First-principles data

Calculations on TaLu₃O₇ [P1̄, #2] with r2SCANh yield a formation energy of -3.69 eV/atom.